perovskite barium tin oxide, sulfur substituting for oxygen, 16.7% S doping / HSE06 hybrid DFT / calculated largest Eg near the Fermi energy: 1.265 eV / calculated HOMO-LUMO gap: 1.265 eV; vs expt.: undoped BaSnO3 (perovskite, Pm-3m): band gap = 3.1 eV
LiCoC4O4 [No. 215], iridium substituting for cobalt, 1 out of 4 / DD-RSH-CAM / calculated largest Eg near the Fermi energy: 7.095 eV / calculated HOMO-LUMO gap: 7.095 eV
thortveitite-type scandium pyrogermanate [No. 12], phosphorus substituting for oxygen (site 2 of 3), 1 out of 21 / HSE06 hybrid DFT / calculated largest Eg near the Fermi energy: 2.075 eV / calculated HOMO-LUMO gap: 2.075 eV / total magnetic moment per cell: 1 μB / maximum spin magnetic moment on a single atom: 0.393 μB
Li6UO6 (hexalithium uranate) [No. 166] / BLYP+D3(BJ)-ATM / calculated largest Eg near the Fermi energy: 2.110 eV / calculated HOMO-LUMO gap: 2.110 eV
SnPt3Se8 [No. 12], neutral interstitial fluorine, periodic cell with 24 atoms / HSE06 hybrid DFT / calculated largest Eg near the Fermi energy: 0.451 eV / calculated HOMO-LUMO gap: 0.000 eV
Cd3ZnS2Te2 [No. 25], iodine substituting for tellurium (next to 2 Cd and 2 Zn), 1 out of 8 / HSE06 hybrid DFT / calculated largest Eg near the Fermi energy: 1.245 eV / calculated HOMO-LUMO gap: 0.000 eV
Ga2AlBN4 [P-42m] / r2SCAN+SOC / calculated largest Eg near the Fermi energy: 3.403 eV / calculated HOMO-LUMO gap: 3.403 eV
Zn2SeTe [P3m1], Br substituting for Te (site 4 of 4), 1 in 12 / HSE06 hybrid DFT / calculated largest Eg near the Fermi energy: 1.517 eV / calculated HOMO-LUMO gap: 0.000 eV; vs expt.: undoped ZnSe0.5Te0.5 (alloy, F-43m): band gap = 2.3 eV